Computed values

## BeAlSiO4(OH) (P21/c), electrons
HSE06 + spin-orbit coupling results
absolute Seebeck coefficient S(T = 900 K) at doping level N = 1e+18 cm⁻³: -540 uV/K
absolute Seebeck coefficient S(T = 900 K) at doping level N = 1e+19 cm⁻³: -344 uV/K
absolute Seebeck coefficient S(T = 900 K) at doping level N = 1e+20 cm⁻³: -161 uV/K

## Er3CrS6 (#58), at T = 600 K
r2SCAN results
lattice thermal conductivity: 1.4 W m⁻¹ K⁻¹
phonon thermal conductivity of the isotopically pure crystal: 1.4 W m⁻¹ K⁻¹
phonon thermal conductivity for a grain size of 100 nm: 1.2 W m⁻¹ K⁻¹
lattice thermal diffusivity: 0.68 mm²/s
heat capacity at constant volume (Cv): 2.07 MJ/(m³ K)
heat-capacity-weighted anharmonic phonon linewidth as a percentage of frequency: 3.5

## CaRu2O6 (#162)
r2SCAN results
cv at 298 K: 0.500 J g⁻¹ K⁻¹

## Na2Se2O7 (P-1), at 300 K
r2SCAN results
median mean free path (MFP) of heat-conducting phonons: 6.6 nm
thermal-conductivity-weighted median phonon group velocity: 2.0 km s⁻¹
median lifetime of the phonons responsible for heat conduction: 2.8 ps

## BaCuTiS3 (#63)
r2SCAN results
vibrational free energy at 50 K: 34 meV atom⁻¹
vibrational free energy at 100 K: 31 meV atom⁻¹
vibrational free energy at 200 K: 13 meV atom⁻¹
vibrational free energy at 298 K: -14 meV atom⁻¹
vibrational free energy at 600 K: -142 meV atom⁻¹
vibrational free energy at 1000 K: -371 meV atom⁻¹

## SnNbO4 (Cm)
r2SCAN results
stiffness coefficient c11: 246 GPa
stiffness coefficient c12: 147 GPa
stiffness coefficient c13: 82.2 GPa
stiffness coefficient c22: 290 GPa
stiffness coefficient c23: 83.7 GPa
stiffness coefficient c33: 285 GPa

## GaCr(BO3)2 (#148)
r²SCAN+U results
cv at 298 K: 0.619 J g⁻¹ K⁻¹

## CaMg5Sb4 (#164), at T = 300 K
r²SCAN+rVV10 results
median mean free path (MFP) of heat-conducting phonons: 12 nm
thermal-conductivity-weighted median phonon group velocity: 2.0 km s⁻¹
median lifetime of the phonons responsible for heat conduction: 5.5 ps

## C2H6N4O4PRb (#43)
r²SCAN and r²SCAN+rVV10 results
remark: signs depend on the cell's orientation
ionic contribution to the Pockels coefficient r42: 0.85 pm/V
ionic contribution to the Pockels coefficient r51: -0.75 pm/V
ionic contribution to the Pockels coefficient r13: -0.78 pm/V
ionic contribution to the Pockels coefficient r23: 0.14 pm/V
ionic contribution to the Pockels coefficient r33: -0.05 pm/V

## KNdTe4 (#125)
r²SCAN+rVV10 results
smallest tellurium–tellurium separation d_min: 2.79 angstrom
nearest-neighbour Nd–Te distance: 3.27 angstrom
nearest-neighbour K–Te distance: 3.61 angstrom

## CaAlF5 (P21/c), holes
HSE06 + spin-orbit coupling results
remark: The holes are so heavy that they may hop rather than move in bands, which the calculation assumes
max. power factor/τ (T = 300 K): 7.8 ×10¹⁰ W/(m K² s)
max. power factor/τ (T = 600 K): 7.3 ×10¹⁰ W/(m K² s)
max. power factor/τ (T = 900 K): 5.9 ×10¹⁰ W/(m K² s)

## FeSeS (#31)
r2SCAN results
remark: signs depend on the cell's orientation
piezoelectric tensor component e15: 0.08 C m⁻²
piezoelectric tensor component e24: -0.11 C m⁻²
piezoelectric tensor component e31: 0.32 C m⁻²
piezoelectric tensor component e32: 0.10 C m⁻²
piezoelectric tensor component e33: 0.12 C m⁻²